Simulation summary

1. Pb3Cd2S5 (C2/m): hybrid DFT (HSE06) formation enthalpy -0.55 eV atom⁻¹
2. KPdH (Cmcm), neutral palladium vacancy, vs. pure elements, 36 atoms/cell: optB88-vdW (remark: doubtful: it includes the strain energy of another functional's geometry) formation enthalpy 0.45 eV
3. HfNbMnCo(110) (F-43m), film thickness 6.5 Å: hybrid DFT (HSE06) calculated Eg 0.00 eV
4. Zr2NiSi2 (C2/m), indium-on-silicon substitution (4-fold site), substituted fraction x = 1/12: MACE-MPA-0 (machine-learned potential) substitution energy 2.31 eV
5. SrHOCl (P63mc): hybrid DFT (HSE06) calculated Eg 6.55 eV
6. BaRh2Zn(11-20) (R3m), film thickness 10.9 Å: MS-B86bl electron work function 3.02 eV
7. MgSn2 (C2/m): DFT (r2SCAN) electronic density of states near the Fermi level (within about 0.2 eV) 0.408 states/eV per atom
8. K2SrThSe4 (P2/m), neutral O interstitial, 32-atom cell: hybrid DFT (HSE06) calculated widest band gap in the vicinity of the Fermi level 2.900 eV, calculated HOMO-LUMO energy gap ΔEHL 2.900 eV
9. VTe2H (R3m), 2D sheet, 3L: rVV10 E_vac − E_CBM 4.32 eV
10. CdZn5Se4S2 (P31m): DFT (PBEsol) atomic volume 22.2 Å³ per atom
11. Sc2BiTe (R-3m): BEEF-vdW compression modulus 54 GPa
12. Pd4Au5, thin (100)-oriented layer, roughly 8 Å in thickness, corresponding to a {110} face of the cubic parent: hybrid DFT (HSE06) (remark: doubtful) electron work function 5.04 eV
13. hexagonal tantalum disilicide, lanthanum-on-tantalum substitution, substituted fraction x = 1/18: vdW-DF-cx (remark: doubtful: it includes the strain energy of another functional's geometry) substitution energy 3.46 eV
14. Nb2Co2GaBi (I-42d): DFT (r2SCAN) calculated widest band gap in the vicinity of the Fermi level 1.101 eV, calculated HOMO-LUMO energy gap ΔEHL 1.101 eV
15. Ba2GaBi5 (I4mm): DFT (r2SCAN) electronic density of states near the Fermi level (within about 0.4 eV) 0.508 states/eV per atom
16. GeSi8C (R3m), phosphorus-on-silicon substitution (site 1 of 8), substituted fraction x = 1/32: DFT (PBEsol) substitution energy -0.59 eV
17. RbCrSe2 (R3m), (11-20) surface, 7.6 Å film: DFT (PBEsol) largest on-site spin moment 3.067 Bohr magnetons
18. Hf6NO (P-31c): MACE-MPA-0 (machine-learned potential) compression modulus 160 GPa
19. Hf2Ni2AlSb (I-42d), (100) surface, 10.5 Å film: HISS+SOC (remark: doubtful: it includes the strain energy of another functional's geometry) surface formation energy 2.18 J/m2
20. Mg4Te3Se (Pm-3m): AM05 calculated Eg 0.43 eV
21. Ca2Rh3CuSb4 (P-4m2), neutral antimony vacancy (site 1 of 3), vs. pure elements, 30 atoms/cell: rev-vdW-DF2 (remark: doubtful: it includes the strain energy of another functional's geometry) formation enthalpy 1.16 eV
22. In3Ga2P2Sb3 (Cm), neutral Ga-on-P antisite (next to 4 In), 30-atom cell: AM05 (remark: doubtful: the moment doesn't fit the electron count, so bands are partly filled on this k-mesh) total spin magnetic moment of the cell 0.705 Bohr magnetons, largest on-site spin moment 0.083 Bohr magnetons
23. Pb2CdSSe2 (Imm2), neutral cadmium self-interstitial, vs. pure elements, 30 atoms/cell: hybrid DFT (HSE06) (remark: doubtful: it includes the strain energy of another functional's geometry) formation enthalpy 1.92 eV
24. Sc2Zr2N3, thin (001)-oriented layer, around 11 Å in thickness, indices relative to the ordered structure's axes, outermost Zr exchanged for Sn: hybrid DFT (HSE06) electron work function 3.08 eV